amorphous ternary oxide containing gallium and zinc in a mole ratio of 1 to 2, Zn atom (bonded to 4 O; 2.94 Å from the defect) at an O vacancy holding two H (charge +2; as one H on metal and a hydroxyl; the missing O was bonded to 1 Ga and 3 Zn; nearest metals Zn at 1.7 Å, Zn at 2.0 Å, Zn at 2.9 Å, Ga at 3.0 Å and Zn at 3.1 Å) | r²SCAN (remark: such values missed their lab check; a learned potential made the glass; includes a lasting rearrangement of the glass) | quadrupole coupling C_Q of ⁶⁷Zn 20.1 MHz | field-gradient asymmetry η 0.57
amorphous ternary oxide containing indium and zinc in a mole ratio of 1 to 2, Zn atom (bonded to 4 O at 1.90 to 2.04 Å), no defects, quench #4 | r²SCAN (remark: such values missed their lab check; a learned potential made the glass; the sign means little, as η is near 1) | quadrupole coupling C_Q of ⁶⁷Zn -12.4 MHz | field-gradient asymmetry η 0.98
amorphous ternary oxide containing indium and zinc in a mole ratio of 1 to 5, Zn atom (bonded to 4 O; 3.89 Å from the defect) at two interstitial H from a split H2 (charge 0; as one H on metal and a hydroxyl; the metals nearest to either H are Zn at 1.6 Å, Zn at 2.4 Å, Zn at 2.5 Å, In at 2.6 Å and In at 2.7 Å) | LAK on r2SCAN geometries (remark: such values missed their lab check; a learned potential made the glass; includes a lasting rearrangement of the glass; the sign means little, as η is near 1) | quadrupole coupling C_Q of ⁶⁷Zn 12.6 MHz
amorphous oxide with a metal composition of In:Ga:Zn = 1:3:6, Zn atom (bonded to 4 O; 3.76 Å from the defect) at an O vacancy (charge 0; the missing O was bonded to 1 Ga and 3 Zn; nearest metals Zn at 1.5 Å, Ga at 2.2 Å, Zn at 2.4 Å, Zn at 2.6 Å and Ga at 3.1 Å) | r²SCAN (remark: such values missed their lab check; a learned potential made the glass; it may ionize in a larger cell) | quadrupole coupling C_Q of ⁶⁷Zn 21.5 MHz | field-gradient asymmetry η 0.12
amorphous ternary oxide containing gallium and zinc in a mole ratio of 1 to 5, Zn atom (bonded to 4 O; 3.54 Å from the defect) at an O vacancy holding one H (charge +1; as H on metal; the missing O was bonded to 1 Ga and 3 Zn; nearest metals Ga at 1.7 Å, Zn at 2.0 Å, Zn at 2.3 Å, Zn at 2.4 Å and Zn at 3.4 Å) | LAK on r2SCAN geometries (remark: such values missed their lab check; a learned potential made the glass) | quadrupole coupling C_Q of ⁶⁷Zn 16.0 MHz
amorphous ternary oxide containing gallium and zinc in a mole ratio of 1 to 1, Zn atom (bonded to 4 O; 3.41 Å from the defect) at an O vacancy holding two H (charge +2; as one H on metal and a hydroxyl; the missing O was bonded to 2 Ga and 1 Zn; nearest metals Ga at 1.7 Å, Ga at 1.9 Å, Zn at 2.3 Å, Zn at 2.7 Å and Ga at 3.4 Å) | r²SCAN (remark: such values missed their lab check; a learned potential made the glass) | quadrupole coupling C_Q of ⁶⁷Zn -29.4 MHz | field-gradient asymmetry η 0.83